Calculated properties

DFT (LDA) gives rhombohedral TaNbCN (R3m) a density of states within about 0.2 eV of the Fermi level of 0.300 states/eV per atom and a mean Fermi velocity of 7.806 10⁵ m/s.

DFT (LDA) predicts that tiemannite (mercury selenide) (under biaxial strain of +2.4% in the (111) plane, other dimensions fixed) has a lowest optical phonon at the zone centre (negative if imaginary) of 120.9 cm⁻¹.

DFT (PBEsol) predicts that ZrTa4W3C8 (R3m) (-1.6% biaxial strain in the (0001) plane) has a density of states within about 0.4 eV of the Fermi level of 0.367 states/eV per atom and a mean in-plane stress, positive in tension of -9.374 GPa.

PBE+U predicts that Ti2V4O9 (P-3c1) has an energy of formation of -2.84 eV/atom.